DFT-HSE06 run on regular Hf-O bond near the a-HfO₂/a-InGa₃Zn₂O₈ interface, 1.6 Å into the amorphous HfO2 from interface 2, total charge 0, reaction: Hf-O + HF → Hf-F + H-O (remark: one path at one site in one model; a doubtful saddle; no saddle lies above both ends; more than one step, with one saddle converged; not checked against measurements) finished: energy of the transition state relative to the neutral site alone and HF in the gas = 0.93 eV
HISS run on regular In-O bond near the a-HfO₂/a-InGaZn₄O₇ interface, 0.7 Å into the amorphous InGaZn4O7 from interface 2, total charge 0, reaction: among the atoms of In-O + HF, a step that breaks Ga-F, Zn-O, Zn-O, Zn-O, O-Hf, Hf-O, Hf-O and O-H and forms Zn-F, Zn-O, Zn-O, O-Hf, O-Hf, Hf-O, Hf-O and O-H (remark: one path at one site in one model; a more direct path may be much lower; an end point may not be fully relaxed; may include a change elsewhere in the stack; more than one step, with one saddle converged; not checked against measurements) finished: energy of the transition state relative to the neutral site alone and HF in the gas = 0.21 eV
DFT-HSE06 run on a regular Si-N bond near the interface of nitrided SiO2 on 4H-SiC(11-20), 0.8 Å into the 4H-SiC from interface 1, total charge 0, reaction: among the atoms of Si-N + HF, a step that breaks F-H and forms Si-F and N-H (remark: one path at one site in one model; a more direct path may be much lower; not checked against measurements) finished: energy of the transition state relative to the neutral site alone and HF in the gas = 1.75 eV
DFT-HSE06 run on regular Hf-O bond near the a-HfO₂/a-In₂O₃ interface, 2.0 Å into the amorphous HfO2 from interface 1, total charge 0, reaction: among the atoms of Hf-O + HF, a step that breaks In-O, In-O, In-O, In-O, In-O, Hf-O, Hf-O, Hf-F, Hf-O, Hf-O and Hf-F and forms In-O, In-O, In-O, In-O, Hf-O, Hf-O, Hf-F, Hf-F, Hf-O and Hf-O (remark: one path at one site in one model; a more direct path may be much lower; may include a change elsewhere in the stack; not checked against measurements) finished: energy of the transition state relative to the neutral site alone and HF in the gas = 0.56 eV
DFT-HSE06 run on regular Ge-O bond near the interface of GeO2 on Ge(001), 1.4 Å into the amorphous GeO2 from interface 1, total charge 0, reaction: Ge-O + HF → Ge-F + H-O (remark: one path at one site in one model; may include a change elsewhere in the stack; not checked against measurements) finished: energy of the transition state relative to the neutral site alone and HF in the gas = 0.51 eV, energy of the final state relative to the neutral site alone and HF in the gas = -0.11 eV
HISS run on an O vacancy near the interface of HfO2/SiO2 on Si(001), 0.3 Å into the Si from interface 1, the upper (001) face of Si against SiO2, total charge 0, reaction: Si-Si + HF → Si-F + H-Si (remark: one path at one site in one model; more than one step, with one saddle converged; not checked against measurements) finished: energy of the transition state relative to the neutral site alone and HF in the gas = 1.74 eV
r2SCAN+rVV10 run on regular Si-N bond near the interface of Si2N2O on Si(001), 2.2 Å into the amorphous Si2N2O from interface 1, total charge 0, reaction: Si-N + HF → Si-F + H-N (remark: one path at one site in one model; the bonds that change differ from those named; may include a change elsewhere in the stack; more than one step, with one saddle converged; not checked against measurements) finished: energy of the transition state relative to the neutral site alone and HF in the gas = 1.10 eV
DFT-HSE06 run on regular Al-O bond near the a-Al₂O₃/a-In₃GaZn₂O₈ interface, 2.8 Å into the amorphous Al2O3 from interface 2, total charge 0, reaction: among the atoms of Al-O + HF, a step that breaks O-Al, Al-O, Al-O and O-H and forms Al-O, Al-O and O-H (remark: one path at one site in one model; a more direct path may be much lower; more than one step, with one saddle converged; not checked against measurements) finished: energy of the transition state relative to the neutral site alone and HF in the gas = 0.64 eV
r2SCAN+rVV10 run on a regular Al-O bond near the interface of amorphous Al2O3 on amorphous InGaZn4O7, 1.3 Å into the amorphous Al2O3 from interface 2, total charge 0, reaction: among the atoms of Al-O + HF, a step that breaks Ga-O, In-O, Zn-F, Zn-O, O-Al, O-H, Al-O and Al-O and forms In-O, Zn-O, O-Al, O-H, O-Al, Al-O, Al-F and Al-F (remark: one path at one site in one model; a more direct path may be much lower; more than one step, with one saddle converged; not checked against measurements) finished: energy of the transition state relative to the neutral site alone and HF in the gas = 1.41 eV
DFT-HSE06 run on regular Si–Si pair bond in the near-interface region of SiO₂ on Si(001), 0.2 Å into the amorphous SiO2 from interface 2, total charge 0, reaction: Si-Si + HF → Si-F + H-Si (remark: one path at one site in one model; more than one step, with one saddle converged; not checked against measurements) finished: energy of the transition state relative to the neutral site alone and HF in the gas = 2.21 eV
DFT-r2SCAN run on regular In-O bond near the a-Al₂O₃/a-InGaZnO₄ interface, 3.3 Å into the amorphous InGaZnO4 from interface 2, total charge 0, reaction: In-O + HF → In-F + H-O (remark: one path at one site in one model; more than one step, with one saddle converged; not checked against measurements) finished: energy of the transition state relative to the neutral site alone and HF in the gas = -0.11 eV
HISS run on regular In-O bond near the a-HfO₂/a-In₃GaZn₂O₈ interface, 2.3 Å into the amorphous In3GaZn2O8 from interface 1, total charge 0, reaction: among the atoms of In-O + HF, a step that breaks O-H and forms O-H (remark: one path at one site in one model; a more direct path may be much lower; not checked against measurements) finished: energy of the transition state relative to the neutral site alone and HF in the gas = 1.33 eV